Computed values

Formula  Case  Theory  Remark  O 1s BE shift (initial state only) vs. mean O BE of the defect-free film [eV]  Initial-state O 1s core-level shift (CLS) from the same atom's binding energy in the pristine structure [eV]
amorphous In-Ga-Zn oxide (In:Ga:Zn = 2:3:1)  O atom (bonded to 1 In and 2 Ga; 2.90 Å from the defect) at an O vacancy (charge 0; the missing O was bonded to 2 Ga and 1 Zn; nearest metals Ga at 1.5 Å, Zn at 1.8 Å, In at 2.5 Å, Ga at 3.0 Å and Zn at 3.2 Å)  r2SCAN meta-GGA  not checked against measurements; a learned potential made the glass; with the core hole its sign may differ  0.33  -0.46